First-principles data

- TaRh2Pt in P4/mmm, (212) surface: DFT-r2SCAN specific surface energy 2.7 J/m²
- A15 Nb₃Sb, (100) face: DFT-r2SCAN specific surface energy 2.2 J/m²
- LaO in P3m1, (0001) surface: DFT-r2SCAN specific surface energy 0.7 J/m²
- Mg₂Cd₈Be₁₀Se₁₅S₅ in Pc, (201̄) face: r2SCAN+rVV10 specific surface energy 0.5 J/m²
- HfMo₇ in Im3̄m, (321) face: DFT-r2SCAN specific surface energy 3.0 J/m²
- CsLa4Zn2GeAsO5 in P21/m, (001) surface: DFT-r2SCAN specific surface energy 0.4 J/m²
- Rb₁₂K₁₂AgO₆Cl₁₁ in C2, (100) face: r2SCAN+rVV10 specific surface energy 0.3 J/m²
- La₃₂CTe₂₃ in I4̄, (100) face: r2SCAN+rVV10 specific surface energy 0.9 J/m²
- OsSi2P4 in Cm, (021) surface: DFT-r2SCAN (remark: may be polar) specific surface energy 1.4 J/m²
- Li₂InGaTe₄ in I4̄, (102) face: r2SCAN+rVV10 specific surface energy 0.5 J/m²
- distrontium iridium tetroxide (Sr₂IrO₄) in I4₁/acd, (001) face: DFT-r2SCAN specific surface energy 0.7 J/m²
- PbTa2S4 in Pmc21, (100) surface: DFT-r2SCAN specific surface energy 0.3 J/m²
- Li₃LaAs₂ in P3̄m1, (011̄1) face: DFT-r2SCAN specific surface energy 0.6 J/m²
- Nb3WOs in R-3m, (10-11) surface: DFT-r2SCAN specific surface energy 3.2 J/m²
- Zn4AsS2Br in I-4, (101) surface: DFT-r2SCAN specific surface energy 0.5 J/m²
- Y₆Nb₃C₈ in P3̄1m, (21̄1̄1) face: DFT-r2SCAN specific surface energy 1.0 J/m²
- RbK₂VO₄ in Pnma, (101) face: DFT-r2SCAN specific surface energy 0.4 J/m²
- Y₂CdSe₄ in Pnma, (201) face: r2SCAN+rVV10 (remark: may be polar) specific surface energy 0.8 J/m²
- InAl₃Sb₄ in Pmn2₁, (120) face: r2SCAN+rVV10 specific surface energy 0.6 J/m²
- MgTiN₂ in R3̄m, (101̄4) face: DFT-PBEsol specific surface energy 1.2 J/m²
- Ba₃PtN in Cmcm, (150) face: DFT-r2SCAN specific surface energy 0.2 J/m²
- Zr30Ag5In12Ga in I422, (101) surface: DFT-PBEsol specific surface energy 1.7 J/m²
- La₂Tm₃Ru₂ in P1̄, (101) face: DFT-r2SCAN specific surface energy 0.9 J/m²
- LiSr₄BiTe₃ in Pmmn, (103) face: DFT-r2SCAN specific surface energy 0.5 J/m²